Within DFT-r2SCAN, a Zn atom (bonded to 4 O; 3.66 Å from the defect) at an O vacancy holding one H (charge +1; as H on metal; the missing O was bonded to 2 Ga and 2 Zn; nearest metals Zn at 1.7 Å, Ga at 1.7 Å, Ga at 2.3 Å, Zn at 2.6 Å and Zn at 3.6 Å) in amorphous-phase InGaZnO4 (remark: such values missed their lab check; a learned potential made the glass) is found to have a zinc-67 quadrupolar coupling C_Q of 20.5 MHz and a quadrupolar asymmetry parameter η_Q of 0.48.